Compound & Space group & Theory & Result \\
\hline
rhombohedral Sn2HgAs2 & No. 166 & r²SCAN+rVV10 & mean net atomic charge of Hg from Bader analysis -0.20 e; mean net atomic charge of Sn from Bader analysis 0.58 e; mean net atomic charge of As from Bader analysis -0.48 e \\
tetragonal PrSbTe & No. 129 & r²SCAN+rVV10 & mean net atomic charge of Pr from Bader analysis 1.65 e; mean net atomic charge of Sb from Bader analysis -0.52 e; mean net atomic charge of Te from Bader analysis -1.14 e \\
monoclinic Zn3Ba2F10 & No. 12 & r²SCAN & mean net atomic charge of Ba from Bader analysis 1.75 e; mean net atomic charge of Zn from Bader analysis 1.51 e; mean net atomic charge of F from Bader analysis -0.80 e \\
tetragonal Ga2PdRh & No. 123 & r²SCAN & mean net atomic charge of Rh from Bader analysis -0.67 e; mean net atomic charge of Pd from Bader analysis -0.51 e; mean net atomic charge of Ga from Bader analysis 0.59 e \\
monoclinic C16H16S2 & No. 14 & r²SCAN+rVV10 & mean net atomic charge of C from Bader analysis -0.06 e; mean net atomic charge of H from Bader analysis 0.06 e; mean net atomic charge of S from Bader analysis 0.05 e \\
tetragonal Sn2ZnGd & No. 129 & r²SCAN & mean net atomic charge of Gd from Bader analysis 1.40 e; mean net atomic charge of Zn from Bader analysis -0.18 e; mean net atomic charge of Sn from Bader analysis -0.61 e \\
cubic Fe5Mo & No. 216 & r²SCAN & mean net atomic charge of Mo from Bader analysis 0.44 e; mean net atomic charge of Fe from Bader analysis -0.09 e \\
tetragonal Ni2GdGeSi & No. 107 & r²SCAN & mean net atomic charge of Gd from Bader analysis 1.60 e; mean net atomic charge of Ni from Bader analysis -0.47 e; mean net atomic charge of Ge from Bader analysis -0.54 e; mean net atomic charge of Si from Bader analysis -0.12 e \\